Calculated properties

r²SCAN gives K2LaBiO4 (space group P2/m, monoclinic) a mean Bader basin volume (K) of 19.4 Å³, a mean Bader basin volume (La) of 19.0 Å³, a mean Bader basin volume (Bi) of 19.4 Å³ and a mean Bader basin volume (O) of 16.6 Å³.